Computed values

compound  space group  system  theory  mean atomic volume [Å³ per atom]
tetragonal MgLaLuO4  I4mm, tetragonal  -  MACE-MPA-0 (machine-learned potential)  12.7
hexagonal Pt2Au2CdGe  P-6m2, hexagonal  at 4.5 GPa  PET-OMat-S (machine-learned potential)  16.9